Calculated properties

r2SCAN meta-GGA gives cubic AlWMoNi (F$\bar{4}$3m) an incompressibility of 224 GPa.

MS2 gives MgHgS2 (P-4m2) (-3% uniaxial strain along [001]) a calculated minimum direct energy gap of 1.504 eV.